Calculated properties

Calculations on a slab model of the orthorhombic Pca21 Hf0.5Zr0.5O2 (100) surface (free-standing, 6 cation layers) (polar along c, Hf and Zr ordered in alternate layers, after adsorption of 2 NH3 on each face of the 26 Å² cell) with r²SCAN+rVV10 (remark: not checked against measurements) yield an avg. O bond length (O CN = 3, negative polar face) of 2.14 Å, a ⟨q_Bader⟩ of O bound to 3 cations at the P− face of -1.34 e, a mean metal–OH distance for OH bonded to 2 metal atoms at the negative polar face of 2.18 Å and a ⟨q_Bader⟩ for OH coordinated by 2 cations on the negative polar face of -0.72 e.

Calculations on the gas-phase silylation Mo((CH3)3CN)2(N(CH3)2)2 + SiH4 → Mo((CH3)3CN)2(N(CH3)2)(SiH3) + HN(CH3)2 with ωB97X-D3(BJ) yield a r_Mo–Si (new bond in product 1) of 2.52 Å, a Mo–Si Mayer bond order in the first product (new bond) of 0.92, a first product's Hirshfeld charge on molybdenum of 0.61 e, a new H–N bond length in the second product of 1.01 Å and a H–N Mayer bond order in the second product (new bond) of 0.98.

With r²SCAN molecular dynamics, we obtain for one impact of a neutral 14.3 eV Xe atom on bare Pt(111) (incident at 45° from the normal, on a line that passes 1.61 Å from Pt at the top and 1.20 Å from Pt at the top, slab at 0 K) (remark: one trajectory, not a mean) a maximum depth d_max of Xe below the topmost host atom (negative above it) of -1.53 Å, a minimum projectile–Pt separation during the impact of 2.16 Å and a highest single-atom platinum recoil energy in the target of 1.86 eV.

Calculations on Pt2Al3 (P-3m1) (single-crystalline, (0001) top surface, I ∥ [11-20], specularity parameter p = 0 at all surfaces) with r²SCAN + a Boltzmann size-effect model (remark: not checked against measurements; its bulk resistivity comes from a calculation that missed its lab check) yield a square-wire resistivity at 295 K and 5 nm linewidth of 28.5 μΩ-cm, a square-wire resistivity at 295 K and 10 nm linewidth of 17.2 μΩ-cm and a square-wire resistivity at 295 K and 20 nm linewidth of 11.2 μΩ-cm.